First-principles data

| Compound | Symmetry | System | Functional | Remark | A$_{iso}$(¹³⁹La) [MHz] | Axial component T of the ¹³⁹La A-tensor (A∥ = a$_{iso}$ + 2T) [MHz] |
|---|---|---|---|---|---|---|
| hexagonal La2O3 | P-3m1 | Hf on La's site next to a vacancy of La, charge -1, spin 1/2, about C1 symmetry, nucleus: La with 8 O at 2.38 to 2.89 Å, 2.79 Å from the atom with the most spin | DFT-HSE06 | this charge is never the stable one; not fully relaxed; the isotropic part lacks core polarization | -18.2 | -1.29 |